bare CoSi2(111), ending in a Si-Co-Si trilayer, reaction C5H14NSi* → CH3* + C4H11NSi* at a full inhibitor layer of (dimethylamino)trimethylsilane (bound by SiMe3(NMe2) → SiC5H14N* + H*; 2.7 per nm²), 1.10 nm² cell by r2SCAN+rVV10 → Si–C separation at the saddle point for the bond that breaks 2.13 angstrom, TS imaginary frequency (lower bound) 255 1/cm, ZPE contribution to the barrier height -0.05 eV
clean NiSi(010) (Pnma setting, b the shortest axis), reaction C5H14NSi* → CH2* + C4H12NSi* at a full inhibitor layer of (dimethylamino)trimethylsilane (bound by SiMe3(NMe2) → SiC5H14N* + ½ H2; 0.9 per nm²), 1.13 nm² supercell by r2SCAN+rVV10 (remark: the slab has a lower form) → Si–C separation at the saddle point for the bond that breaks 2.12 angstrom, TS imaginary frequency (lower bound) 304 1/cm, ZPE contribution to the barrier height -0.07 eV